H interstitial in the interfacial region of HfO<sub>2</sub> on Ga-terminated (001) GaAs, 2.5 Å into the GaAs from interface 2, the lower cation-terminated (001) face of GaAs against HfO2, bonded to 1 As at charge +1, bonded to 1 Ga at charge -1 by HISS (remark: one site in one model; shallow levels aren't counted; its depth differs with its charge) => stable charge state at the VBM of GaAs 1 e, q(E<sub>F</sub> = E<sub>CBM</sub>), GaAs -1 e
Ga dangling bond (backed by two As and one O) with Ge in place of the Ga near the interface of Al2O3 on Ga-terminated GaAs(001), 0.7 Å into the GaAs from interface 1, the upper cation-terminated (001) face of GaAs against Al2O3 by HSE06 (remark: one site in one model; shallow levels aren't counted) => stable charge state at the VBM of GaAs 1 e, q(E<sub>F</sub> = E<sub>CBM</sub>), GaAs 0.00 e